Computed values

CH3C(CH)NH2/Co(0001) was studied in rev-vdW-DF2, where its shortest C-Co distance (adsorbate C, surface Co) equals 1.93 Å, its shortest N-Co distance (adsorbate N, surface Co) equals 2.04 Å, its longest C–C bond in the adsorbed species equals 1.51 Å and its internal C-N bond length of the adsorbate equals 1.47 Å.

Within rev-vdW-DF2, CH3N(CH2)CH3 on Al/Co-terminated CoAl(110) is found to have a shortest C-Co distance (adsorbate C, surface Co) of 2.05 Å, a shortest C-Al distance (adsorbate C, surface Al) of 2.41 Å, a shortest H-Co distance (adsorbate H, surface Co) of 1.72 Å, a shortest N-Al distance (adsorbate N, surface Al) of 2.08 Å, an internal C-H bond length of the adsorbate of 1.18 Å and a maximum C-N bond length within the adsorbate of 1.51 Å.